First-principles data

Calculations on GaAlO3 (Cm) (-1.5% uniaxial strain parallel to [001]) with DFT (PBEsol) yield a hole mass (harmonic mean over directions) of 3.572 m_e, an energy relative to the unstrained cell of 1.853 meV/atom and a uniaxial stress, positive in tension of -3.710 GPa.
Calculations on Pb2SSe (R-3m) with PET-MAD-S 1.6 (machine-learned potential) yield a volume of 28 Å³/atom.